hybrid DFT (HSE06) run on K2Zr3OF12 (space group R-3m) finished: clamped-ion dielectric permittivity ε(∞) = 2.40, RI = 1.55, optical anisotropy Δn = 0.027, reflectance in the transparent region below the gap = 0.046, electronic polarisability = 18.6 Å³ per formula unit
hybrid DFT (HSE06) run on AuNb(PO4)2 (space group #12) finished: clamped-ion dielectric permittivity ε(∞) = 3.06, RI = 1.75, optical anisotropy Δn = 0.097, reflectance in the transparent region below the gap = 0.074, electronic polarisability = 18.8 Å³ per formula unit
hybrid DFT (HSE06) run on Y2CSe (space group #166) finished: clamped-ion dielectric permittivity ε(∞) = 11.4, RI = 3.37, optical anisotropy Δn = 0.278, reflectance in the transparent region below the gap = 0.294, electronic polarisability = 15.0 Å³ per formula unit
hybrid DFT (HSE06) run on hexagonal gadolinium oxysulfide (space group #164) finished: clamped-ion dielectric permittivity ε(∞) = 4.71, RI = 2.17, optical anisotropy Δn = 0.002, reflectance in the transparent region below the gap = 0.136, electronic polarisability = 11.3 Å³ per formula unit [observed: refractive index 2.2]